Simulation summary

When a surface Al atom (bonded to 5 Al, and to O and C of the adsorbate; 0.4 Å above the adsorbate-free surface's top heavy atom) beside reacted Mo(CO)6 (split into C6MoO5 (on Al) and O (on Al)) on bare Al(111) (coverage 0.91 per nm²) is calculated with RPBE ΔSCF on r²SCAN+rVV10 geometries (remark: its lab check passed, but had no case like this; other products may be lower), the binding energy of the Al 2p3/2 photoemission line (zero at the Fermi level, calibrated using one measured line) is 72.89 eV and the binding energy offset of the aluminum 2p3/2 photoemission peak from the substrate's own peak is 0.25 eV.